Calculated properties

| formula | space group | functional | refractive index at long wavelengths | electronic permittivity | refractive index at 589 nm | birefringence at long wavelengths | birefringence at 589 nm | Abbe number |
|---|---|---|---|---|---|---|---|---|
| K2NpBr4Cl2 | C2/m | r²SCAN+rVV10 shifted to the HSE06 gap | 1.77 | 3.15 | 1.81 | 0.040 | 0.046 | 28 |
| TaK2O3F | I4mm, tetragonal | r²SCAN shifted to the HSE06 gap | 1.78 | 3.17 | 1.81 | 0.051 | 0.064 | 34 |